Computed values

Pt<sub>3</sub>Se<sub>4</sub> (R-3m, No. 166) | r2SCAN+rVV10 | ε<sub>2</sub>^inter(0.5 eV) 18 | ε<sub>2</sub>^inter(0.75 eV) 22 | ε<sub>2</sub>^inter(1 eV) 39 | ε<sub>2</sub>^inter(1.25 eV) 37 | ε<sub>2</sub>^inter(1.5 eV) 32 | ε<sub>2</sub>^inter(2 eV) 24
Al<sub>3</sub>Zr<sub>12</sub>Hf (P4/mmm, No. 123) | r²SCAN | worst-axis resistivity scaling figure of merit ρ<sub>0</sub> × λ 25.2 ×10⁻¹⁶ Ω m²
SnGaCuRhLa (P4/nmm, No. 129) | r²SCAN | electric field gradient V<sub>zz</sub> at Sn -9.18 ×10²¹ V/m² | asymmetry parameter of the electric field gradient at Sn 0.00
SnCdTl<sub>2</sub>Te<sub>4</sub> (I-42m, No. 121) | HSE | calculated minimum direct band gap 0.92 eV | calculated electronic band gap E<sub>g</sub> with SOC included 0.68 eV | calculated minimum direct band gap with spin-orbit coupling 0.76 eV
NaAg3F4 (Pmmn) | r²SCAN | electric field gradient V<sub>zz</sub> at Na -0.46 ×10²¹ V/m² | asymmetry parameter of the electric field gradient at Na 0.78 | size of the Na NMR quadrupolar coupling C<sub>Q</sub> 1.16 MHz | max. NQR freq. (Na) 0.635 MHz
Na<sub>4</sub>Ge<sub>2</sub>Se<sub>5</sub> (P-1, No. 2) | r2SCAN+rVV10 | average Na Bader charge 0.86 e | average Ge Bader charge 0.80 e | average Se Bader charge -1.00 e
SnNi<sub>2</sub>Ba (R-3m, No. 166), 119Sn Mössbauer spectrum | r²SCAN | Sn Mössbauer shift δ (w.r.t. CaSnO<sub>3</sub> or SnO<sub>2</sub>) 1.56 mm/s | Mössbauer quadrupole splitting of tin -1.58 mm/s | electric field gradient V<sub>zz</sub> at Sn 19.0 ×10²¹ V/m² | asymmetry parameter of the electric field gradient at Sn 0.00
InLuBa<sub>2</sub>Se<sub>5</sub> (Cmc2<sub>1</sub>, No. 36) | r2SCAN+rVV10 shifted to the HSE06 gap | refractive index n (λ → ∞) 2.47 | high-frequency dielectric constant 6.11 | index of refraction at 589 nm 2.71 | birefringence in the long-wavelength limit 0.063 | Δn(589 nm) 0.057 | direct optical absorption onset E<sub>onset</sub> at 1 μm⁻¹ 2.20 eV
Sr<sub>2</sub>K<sub>4</sub>SiP<sub>4</sub> (Cc, No. 9) | r2SCAN+rVV10 | average K Bader charge 0.73 e | average Sr Bader charge 1.42 e | average Si Bader charge 1.70 e | average P Bader charge -1.86 e
Ca2Pd2Pt2As3 (I-4m2) | r²SCAN | free-carrier plasma energy without interband screening 3.38 eV | smallest eigenvalue of the unscreened plasma frequency tensor 2.12 eV | lowest plasmon energy ħω_pl 14.14 eV | LSPR quality factor −ε′/ε″ (λ = 633 nm) 0.02 | absorptance averaged over the solar spectrum in the opaque limit 48 % | visible light transmittance of a 10 nm film 32 %
Pd<sub>5</sub>Cr (P-62m, No. 189) | r²SCAN | elastic modulus c<sub>11</sub> 239 GPa | elastic modulus c<sub>12</sub> 166 GPa | elastic modulus c<sub>13</sub> 114 GPa | elastic modulus c<sub>33</sub> 267 GPa | elastic modulus c<sub>44</sub> 27.0 GPa
Cu3Mn2F12·12H2O (P-1) | r2SCAN+U | formation enthalpy -1.5 eV atom⁻¹
Ga<sub>3</sub>Zn<sub>4</sub>RhLa<sub>2</sub> (P-4m2, No. 115) | r²SCAN | bandwidth of hyperbolic dispersion 0.00 eV | average interband contribution to Im(ε) in the 800–2500 nm range 41
Gd2Mo2C3 (C2/m) | r²SCAN | calculated bandgap energy 0.0 eV
CsSr4(BO3)3 (Ama2) | r²SCAN | electric field gradient V<sub>zz</sub> at Cs -8.35 ×10²¹ V/m² | asymmetry parameter of the electric field gradient at Cs 0.94 | size of the Cs NMR quadrupolar coupling C<sub>Q</sub> 0.693 MHz | max. NQR freq. (Cs) 0.134 MHz
PdCu4Zn5 (P4/mmm) | r²SCAN | formation enthalpy -0.2 eV atom⁻¹
ZnAu<sub>2</sub>Pd<sub>2</sub>La (Cmmm, No. 65) | r²SCAN | size of the Pd NMR quadrupolar coupling C<sub>Q</sub> 154 MHz | max. NQR freq. (Pd) 44.0 MHz | electric field gradient V<sub>zz</sub> at Zn 6.45 ×10²¹ V/m² | asymmetry parameter of the electric field gradient at Zn 0.69 | size of the Zn NMR quadrupolar coupling C<sub>Q</sub> 19.0 MHz | max. NQR freq. (Zn) 5.30 MHz
SrScO<sub>4</sub>B (Pnma, No. 62) | r2SCAN with spin–orbit coupling | magnitude of the valence-band spin splitting 0.00 meV | spin-splitting parameter α of the valence band 0.00 eV Å | spin splitting Δ<sub>CB</sub> 0.00 meV | conduction band spin splitting parameter α<sub>c</sub> 0.00 eV Å
Pt<sub>2</sub>RuZr (P4/mmm, No. 123) | r²SCAN | ε<sub>2</sub>^inter(3 eV) 33 | ε<sub>2</sub>^inter(5 eV) 10
Ti3Pd2Cu2As4 (Pm) | r²SCAN | plasma energy ħω_p 1.67 eV | root mean square (RMS) electron velocity on the Fermi surface 1.94 ×10⁵ m/s | ρ<sub>0</sub> × λ 36.6 ×10⁻¹⁶ Ω m² | smallest principal plasma frequency 1.38 eV | maximum Drude plasma frequency 1.98 eV | ρλ along the most favorable axis 27.0 ×10⁻¹⁶ Ω m²
Ti2WGe2 (P4/mbm) | r²SCAN | titanium 3d occupation number per atom 3.0 | normalized first moment of the occupied Ti 3d projected density of states about E<sub>F</sub> -2.25 eV | tungsten 5d occupation number per atom 5.1 | normalized first moment of the occupied W 5d projected density of states about E<sub>F</sub> -2.34 eV | germanium 4s occupation number per atom 1.3 | normalized first moment of the occupied Ge 4s projected density of states about E<sub>F</sub> -9.95 eV
Pd<sub>3</sub>GeBi<sub>2</sub> (Cmc2<sub>1</sub>, No. 36) | r²SCAN | calculated electronic band gap E<sub>g</sub> with SOC included 0.00 eV
Pd8Zn3As2 (Cmmm) | HSE | calculated bandgap energy 0.0 eV
Ga<sub>3</sub>Rh<sub>2</sub>NiSc<sub>3</sub> (P-62m, No. 189) | r²SCAN | Sc 3d partial density of states at the Fermi level per eV per Sc atom 0.56 | Ni 3d partial density of states at the Fermi level per eV per Ni atom 0.47 | Rh 4d partial density of states at the Fermi level per eV per Rh atom 0.30 | Ga 4s partial density of states at the Fermi level per eV per Ga atom 0.031 | Ga 4p partial density of states at the Fermi level per eV per Ga atom 0.53